Calculated properties

| compound | symmetry | system | method | remark | result |
|---|---|---|---|---|---|
| In3GaSb4 | P-43m | (210) surface plane, top layer Sb, then InGa, from the bulk band edges | DFT-HSE06 | - | electron affinity χ 4.27 eV |
| Ca4GaNbO8 | P21/c | (10-2) surface, ending in Ca over O | DFT-r2SCAN | - | bulk CBM minus lowest unoccupied surface-state energy 0.77 eV; directionally averaged tensile surface stress 0.3 N/m |
| Ba3Y2WO9 | P-3m1 | (01-11) surface plane, top layer Y2WO6, then O, from the bulk band edges | DFT-HSE06 | - | VBM depth below vacuum 5.53 eV |
| zinc blende BN | - | complex formed by a substitutional S impurity at the N site and a N vacancy (S(N)–V(N)) | DFT-HSE06 | S_N–v_N(0) can rearrange into a lower defect; S_N–v_N can rearrange into a lower defect | total magnetization for charge state q = 0 0 μB |
| YbAgSi | P-62m | (10-10) surface, ending in half a plane of YbAgSi over Ag | DFT-r2SCAN | - | directionally averaged tensile surface stress 0.3 N/m |
| A15 Nb3Al | Pm-3n | dilute Si dopant | DFT-r2SCAN | it replaces Al; with a chemical potential of -1.05 eV for the replaced atom | solution enthalpy referenced to the pure solute element -1.79 eV |
| SrMg2S3 | P-3m1 | antisite Sr on the Mg sublattice (Sr(Mg)) | r2SCAN with HSE06 band edges | - | spectral width of the emission at room temperature (e⁻ capture, initial q = +1) 0.55 eV |
| Pd2Se3 | Cmcm | - | r2SCAN+rVV10 | - | monolayer thickness t (top to bottom atomic plane) 3.83 Å; interlayer spacing in the crystal 6.38 Å; min. interlayer contact length 3.61 Å |
| CaPd2P2 | I4/mmm | dilute Al dopant | DFT-r2SCAN | it replaces P; with a chemical potential of -0.46 eV for the replaced atom | solution enthalpy referenced to the pure solute element -0.32 eV |
| CuTa4S8 | P-1 | - | r2SCAN+rVV10 | - | cell volume per atom 18.5 Å3/atom |
| TaSeS | R3m | - | r2SCAN+rVV10 | - | net magnetisation M of the isolated layer 0.71 μB per formula unit; monolayer thickness t (top to bottom atomic plane) 3.21 Å; layer strain upon isolation from the bulk 0.0 %; interlayer spacing in the crystal 6.34 Å; min. interlayer contact length 3.69 Å |
| Na2LiFeN2 | Ibam | - | r2SCAN+rVV10 | - | energy of exfoliation 30.0 meV/Å^2; per-atom exfoliation energy 58 meV atom⁻¹; density of states D(EF) of the free-standing layer 0.36 per eV per atom; work function of the layer 2.55 eV; monolayer thickness t (top to bottom atomic plane) 4.45 Å |
| cubic Y2O3 | - | substitutional Ba impurity at the Y site (Ba(Y)), site 8a at 0 0 0 | DFT-HSE06 | further charges may be stable | spectral width of the emission at room temperature (e⁻ capture, initial q = 0) 0.72 eV |
| Ca2Fe7O11 | C2/m | - | DFT-r2SCAN | - | net magnetization 0.00 μ_B/atom |
| Ho3Co2Ge3 | Cmcm | (001) surface plane, top layer Ho, then Co | DFT-r2SCAN | - | work function 2.90 eV |
| Ni2HfSb | P63/mmc | neutral Hf vacancy (V(Hf)), Hf-rich | DFT-r2SCAN | - | E_f (unrelaxed) 3.75 eV; ΔM_tot 0.0 μB |
| Hg2P2Se6 | C2/c | substitutional I impurity at the Se site (I(Se)), site 8f at 0.21 0.11 0.16, in the growth that favours it most | r2SCAN+rVV10 with HSE06 band edges | further charges may be stable | E_form at the VBM (q = +1) 0.43 eV; E_form at the VBM (q = 0) 1.84 eV; E_form at the VBM (q = -1) 3.07 eV |
| Y3CuGeS7 | P63 | antisite Ge on the Y sublattice (Ge(Y)), in the growth that favours it most | r2SCAN with HSE06 band edges | - | midgap formation energy 0.89 eV |
| Zn2SnO4 | P4122 | interstitial Zn diffusion, ion charge: 2, path: the easiest | r2SCAN on a learned potential's paths | - | migration energy 0.39 eV |
| BaAlGe | P-6m2 | (10-10) surface plane, top layer a half-occupied layer of Ba, then Al and, on the other side, top layer a half-occupied layer of Ba, then Ge | DFT-r2SCAN | - | average surface energy of the two slab faces 0.79 J m⁻²; average tensile surface stress (τ11 + τ22)/2 0.5 N/m |
| Ag2PdF4 | I4/mmm | (301) surface plane, top layer AgF2, then Pd | DFT-r2SCAN | - | outward relaxation of surface Ag atoms relative to the slab center -0.17 Å; outward relaxation of surface F atoms relative to the slab center -0.49 Å |
| BaGa(BO3)F2 | P63/m | B vacancy (V(B)) | r2SCAN with HSE06 band edges | further charges may be stable | emission linewidth at room temperature for hole capture by the -3 charge state 0.61 eV |
| GaAl3O6 | R-3 | interstitial H (H(i)), in the growth that favours it most | r2SCAN with HSE06 band edges | - | E_form at the VBM (q = +1) -1.75 eV; E_form at the VBM (q = 0) 4.15 eV; E_form at the VBM (q = -1) 8.29 eV |
| LaIr3Si7 | R-3c | (0001) surface plane, top layer a half-occupied layer of La, then 3 Si | DFT-r2SCAN | - | work function 4.12 eV |
| AgGaP2Se6 | P-31c | substitutional As impurity at the Se site (As(Se)), in the growth that favours it most | r2SCAN+rVV10 with HSE06 band edges | - | E_form at the VBM (q = +1) 1.23 eV; E_form at the VBM (q = 0) 1.04 eV; E_form at the VBM (q = -1) 1.88 eV |
| cassiterite (SnO2) | - | complex formed by a substitutional Zn impurity at the Sn site and interstitial H (Zn(Sn)–H(i)) | DFT-HSE06 | the host may rearrange around Zn_Sn–H_i(+1) | E_bind (energy cost of separating the pair) for (Zn(Sn)–H(i))⁺¹ from Zn(Sn)⁰ + H(i)⁺¹ 0.86 eV |
| α-Al2O3 | R-3c | vacancy of Al next to interstitial H | DFT-HSE06 | the host may rearrange around v_Al–H_i(-4); v_Al–H_i(-4) may not be converged; v_Al can rearrange into a lower defect | E_bind (energy cost of separating the pair) for n-type limit, EF = Ec -0.74 eV |
| ZnO | - | complex formed by a substitutional Cu impurity at the Zn site and a substitutional Na impurity at the Zn site (Cu(Zn)–Na(Zn)) | PBE0 | - | acceptor level (0/-1) above Ev 1.05 eV |
| Na4AuTl | Fmmm | (011) surface, ending in Na over Na and Na | DFT-r2SCAN | - | surface energy γ 0.34 J m⁻² |
| BaZn2Si2O7 | Cmcm | antisite Zn on the Ba sublattice (Zn(Ba)) | r2SCAN with HSE06 band edges | - | donor level (+1/0) above Ev 1.04 eV; donor level (+1/0) below Ec 4.23 eV; acceptor level (0/-1) above Ev 4.62 eV; acceptor level (0/-1) below Ec 0.64 eV; double acceptor level (-1/-2) above Ev 4.74 eV; double acceptor level (-1/-2) below Ec 0.53 eV |
| anti-bixbyite Mg3P2 | - | P vacancy (V(P)), site 8a at 0 0 0 | DFT-HSE06 | - | triple donor level (+3/+2) above Ev 0.51 eV; triple donor level (+3/+2) below Ec 1.74 eV; double donor level (+2/+1) above Ev 0.65 eV; double donor level (+2/+1) below Ec 1.59 eV; donor level (+1/0) above Ev 2.12 eV; donor level (+1/0) below Ec 0.13 eV |
| orthorhombic BaGe2 | - | (100) surface plane, top layer Ba, then Ge, from the bulk band edges | DFT-r2SCAN | - | VBM depth below vacuum 3.33 eV |